the reaction Rh(cod)(Cp)* → Rh(cyclo[CH2CH2CHCHCH2CHCHCH])(Cp)* + H* on Rh(111) precovered with 7.6 O per nm² (1.57 nm² cell, cod: 1,5-cyclooctadiene) was studied in rev-vdW-DF2 (remark: this method missed its lab check on clean surfaces' barriers; the layer rearranges into a higher form than its reference, and a lower one may exist; the search may have missed a lower arrangement of the layer), where its intrinsic activation energy of the surface step, from the adsorbed reactant equals 0.73 eV and its transition-state energy relative to that on the clean surface, both referenced to the gas phase equals 0.17 eV.
the reaction H2* → 2 H* on Ru(0001) precovered with 1.3 (Cp) per nm² (1.59 nm² cell) was studied in r2SCAN+rVV10//rev-vdW-DF2 (remark: the same calculation in rev-vdW-DF2 missed its lab check on clean surfaces' barriers), where its intrinsic activation energy of the surface step, from the adsorbed reactant equals 0.01 eV, its reverse activation energy relative to the separately adsorbed products equals 0.77 eV and its ETS relative to the gas-phase reactant equals -0.64 eV.
Within r2SCAN+rVV10//rev-vdW-DF2, the reaction MoHO2Cl* → MoO2Cl* + H* on Mo(110) (remark: the same calculation in rev-vdW-DF2 missed its lab check; the barrier may be too low, as DFT didn't follow the whole path) is found to have an intrinsic activation energy of the surface step, from the adsorbed reactant of 0.44 eV.
CH3CHNHCH3* → CH3CNHCH3* + H* on Ir(111) was studied in RPBE//rev-vdW-DF2, where its intrinsic activation energy of the surface step, from the adsorbed reactant equals 0.58 eV.
Within optB88-vdW//rev-vdW-DF2, the surface dissociation step CH2OH* + * → HCHO* + H* on N/Ti-terminated TiN(100) (remark: the same calculation in rev-vdW-DF2 missed its lab check) is found to have an intrinsic activation energy of the surface step, from the adsorbed reactant of 0.69 eV.
the surface dissociation step CH3N(CH3)CH2CH2NCH3* + * → CH3N(CH3)CH2CHNCH3* + H* on Ni/Si-terminated NiSi(111) was studied in optB88-vdW//rev-vdW-DF2 (remark: the same calculation in rev-vdW-DF2 missed its lab check), where its intrinsic activation energy of the surface step, from the adsorbed reactant equals 1.30 eV.
Within optB88-vdW//rev-vdW-DF2, the reaction Ti(N(CH3)2)Cl2* → TiCl2* + N(CH3)2* on Si-terminated C54-TiSi2(111) (remark: the same calculation in rev-vdW-DF2 missed its lab check) is found to have an intrinsic activation energy of the surface step, from the adsorbed reactant of 0.40 eV.
Within r2SCAN+rVV10//rev-vdW-DF2, the reaction CH3OH* → CH2OH* + H* on Si-terminated hexagonal MoSi2(10-11) (remark: the same calculation in rev-vdW-DF2 missed its lab check) is found to have an intrinsic activation energy of the surface step, from the adsorbed reactant of 1.40 eV and an ETS relative to the gas-phase reactant of 0.67 eV.